First-principles data

1. VMg8O9 in #164: r2SCAN+U K0 169 GPa
2. AlZn2CuTe4 in #121: r2SCAN+rVV10 magnetic moment 0.00 μB/atom